Calculations on the reaction N(CH3)2* → CH3NCH2* + H* on Co/Si-terminated CoSi(100) with rev-vdW-DF2 (remark: not checked against measurements) yield an energy change of the surface reaction, each species adsorbed on its own of 0.25 eV.
Calculations on AlMe3 adsorbed on GaN(0001), with OH on three in four of the top Ga atoms and H2O on the rest (coverage 0.95 per nm², intact) with r²SCAN+rVV10 (remark: the slab has an unscreened polarization field; the surface is metastable, as it has a lower form; at best metastable, as a reacted form is lower in r2SCAN+rVV10) yield a deformation energy of the surface of 0.58 eV, a distortion energy of the adsorbate, E_dist,ads of 0.61 eV, an interaction energy between the distorted adsorbate and distorted surface of -2.54 eV and an E_c^nl contribution to E_ads of -0.36 eV.
Calculations on tricarbonyl(2,3-dimethylbutadiene)ruthenium adsorbed on a full inhibitor layer of (dimethylamino)trimethylsilane (bound by SiMe3(NMe2) + H* → SiC3H9* + C2H7N; 2.8 per nm²), less one molecule per cell, on amorphous SiO2 with 4.1 OH per nm² (1.45 nm² cell) with r²SCAN+rVV10 (remark: one patch of a glass that a learned potential made; the slab has a lower form) yield a shortest adsorbate–surface H–Si distance (H of the adsorbate, Si of the surface) of 2.96 angstrom, a Δz of the precursor's Ru from the undisturbed layer's top heavy atom, positive above it of 1.8 angstrom and an adsorbate net charge from Bader analysis of -0.01 e.
Calculations on the gas-phase reaction AsMe2(vinyl) → AsMe2 + vinyl with ωB97M-V//PBE0-D3(BJ) (remark: not checked against measurements) yield a bond dissociation enthalpy, ΔH_298 of 306.1 kJ mol⁻¹, a Gibbs free energy of reaction at 298 K and 1 bar of 253 kJ mol⁻¹, a Gibbs free energy of reaction at 500 K and 1 bar of 216 kJ mol⁻¹ and a Gibbs free energy of reaction at 700 K and 1 bar of 180 kJ mol⁻¹.